[r2SCAN on HSE06 geometries] h-BN (space group #194), defect pair of carbon at the boron position and a vacant nitrogen site, at the measured lattice, charge -1, spin 1/2, about C1 symmetry, nucleus: B with 3 N at 1.46 to 1.56 Å, 3.03 Å from the atom with the most spin (remark: this charge is never the stable one; in a test radical the isotropic part was over 25% off the all-electron value): isotropic component of the boron-11 hyperfine interaction = 0.00 MHz, ¹¹B anisotropic hyperfine constant b (A∥ = a + 2b) = 0.99 MHz